First-principles data

monoclinic lanthanum tin telluride (La6SnTe7) (space group P21), (100) face by RPBE -> adsorption energy of H by RPBE -0.18 eV, adsorption energy of CO by RPBE -0.66 eV, adsorption energy of H less that of CO by RPBE 0.48 eV
orthorhombic Sr-Ir-Ga compound Sr2IrGa (space group Amm2) by r2SCAN meta-GGA -> shear modulus 21 GPa, Young's modulus 54 GPa